{"compound": "tetragonal TiNbO₄", "space_group": "I4̄m2, tetragonal", "method": "LDA", "remark": "doubtful: it includes the strain energy of another functional's geometry", "formation energy [eV/atom]": -3.13}